DFT results

According to AM05, Ni2Zr6ON in C2/m, monoclinic has a calculated band gap of 0.0 eV.
At the HSE06 level, ordered Hg0.2Cd0.8S0.2Te0.8 in R3m, rhombohedral shows a calculated band gap of 0.7 eV.
According to HSE06, BiCuCaTe3 in P2_1/m, monoclinic has a calculated band gap of 1.4 eV.
At the HSE06 level, Au7Cu in Fm-3m shows a calculated band gap of 0.0 eV.
According to r2SCAN, CaBaSb in P4/nmm, tetragonal has a calculated band gap of 0.0 eV.
At the HSE06 level, GaCuV2 in P4/mmm, tetragonal shows a calculated band gap of 0.0 eV.
At the RS-DDH level, HgCdPdRb2Cl8 in Cm, monoclinic shows a calculated band gap of 4.6 eV.
At the optB86b-vdW level, Ag7Co in I4/mmm, tetragonal (lattice fixed to that of CoPd7) shows a calculated band gap of 0.0 eV.
At the HSE06 level, MoNb2Zr3N6 in P3m1, trigonal shows a calculated band gap of 0.0 eV.
According to PBEsol+D3(BJ), BiPS in P1, triclinic (remark: doubtful: the cells may differ in a second way, such as a distortion that only some of them made, so their differences needn't come from the stated change) has a calculated band gap of 0.5 eV.
At the PBEsol level, W2AuPd3 in Pmm2 (+2.4% uniaxial strain along [001]) shows a calculated band gap of 0.0 eV.
According to HSE06, SnNb3C2Ge2 in Pmm2 has a calculated band gap of 0.0 eV.
According to HSE06, ordered ZnGe0.5Si0.5N2 in Pm, monoclinic has a calculated band gap of 2.0 eV.
At the HSE06+D3(BJ) level, Zr2PtS3Te3 in Cm, monoclinic shows a calculated band gap of 0.4 eV.
According to r2SCAN-L, PdOsP in F-43m, cubic has a calculated band gap of 0.0 eV.
According to evGW@r2SCAN, SnMg3S2Te2 in P3m1, trigonal (at 6 GPa) has a calculated band gap of 1.7 eV.
According to PBEsol, RuN2 in Pnnm (at 9 GPa) has a calculated band gap of 0.0 eV.
According to M06-SX, ordered Cd0.4Zn0.6Se0.4Te0.6 in R3m, rhombohedral has a calculated band gap of 1.2 eV.
According to AM05, TlCuO2 in R-3m, rhombohedral has a calculated band gap of 0.0 eV.
At the HISS level, Ge4S7O in P1, triclinic shows a calculated band gap of 3.6 eV.
According to PBEsol+SOC, xenotime-type GdAsO4 has a calculated band gap of 3.5 eV.
According to GW (G0W0@r2SCAN), Ni3Ti2ZrSi3 in P3m1, trigonal ((0001)-plane biaxial strain: +3%) has a calculated band gap of 1.0 eV.
At the r2SCAN level, AlKSe2 in I-42d, tetragonal shows a calculated band gap of 3.4 eV.
According to HSE06, ordered Na0.5Li0.5BeAs in P-3m1, trigonal (lattice fixed to that of NaLiBe2P2) has a calculated band gap of 1.8 eV.